| formula | space group | system | method | result |
|---|---|---|---|---|
| TaWS4 | R3m, no. 160 | neutral point defect Ta_W, 24-atom host supercell | HSE06+D3(BJ) | electronic density of states near the Fermi level (within about 0.4 eV) 0.362 states/eV per atom |
| Ti2Pt2Se5Te3 | P3m1, no. 156 | point defect Bi_Te (site 2 of 3), substitution level 1/9 | r2SCAN+D3(BJ) | electronic density of states near the Fermi level (within about 0.4 eV) 0.443 states/eV per atom; spin polarisation near the Fermi level 12.78 %; total magnetic moment per cell 0.509 μB; highest spin moment of any atom 0.186 μB |
| La2Au3Zn4Ga | P-4m2, no. 115 | neutral point defect Au_La, 30-atom host supercell | BLYP | electronic density of states near the Fermi level (within about 0.4 eV) 0.542 states/eV per atom |
| YPd5Te | P4/mmm, no. 123 | - | GGA-PBEsol | electronic density of states near the Fermi level (within about 0.4 eV) 0.359 states/eV per atom |
| Y2Pt3CuGe4 | P-4m2, no. 115 | neutral point defect V_Y, 30-atom host supercell | r2SCAN+SOC | electronic density of states near the Fermi level (within about 0.4 eV) 0.432 states/eV per atom |
| Zr6Ni2Si5Ge | P1, no. 1 | widely separated impurity pair | mBEEF | electronic density of states near the Fermi level (within about 0.4 eV) 0.465 states/eV per atom |
| CoCuAl2 | Cmme, no. 67 | - | HSEsol | electronic density of states near the Fermi level (within about 0.4 eV) 0.098 states/eV per atom |
| W2B | I4/mcm, no. 140 | point defect O_B, 25% O-doped | r2SCAN+SOC | electronic density of states near the Fermi level (within about 0.4 eV) 0.477 states/eV per atom |